Simulation summary

* α-cristobalite SiO2(101) slab terminated by 4.9 single Si–OH groups per nm² of surface, etch step (*O)3GeF + HF(g) + H2O(g) → (*O)2GeF2 + *OH + H2O(g) (HF breaking the Ge-O back bond, with H2O as the proton's relay; Ge in place of the reacting Si atom), periodic slab with a lateral area of 1.63 nm²: RPBE//r2SCAN+rVV10 (remark: r2SCAN+rVV10 missed its lab check on barriers; a barrierless path may exist; a higher saddle may lie on the way; a lower path may exist; the saddle covers only a later part of the step; the saddle covers only part of the step) reverse activation barrier with respect to the adsorbed final state 0.23 eV
* Si(111):H with one H per top Si, etch step (*Si)SiBr3 + HF(g) + H2O(g) → *SiH + H2O(g) + SiBr3F(g) (HF breaking the last Si-Si back bond, with H2O as the proton's relay), lateral cell area of 1.15 nm²: r2SCAN+rVV10 (remark: this method missed its lab check on barriers; a higher saddle may lie on the way; the saddle covers only a later part of the step; the saddle covers only part of the step) reverse barrier height referenced to the adsorbed products 2.48 eV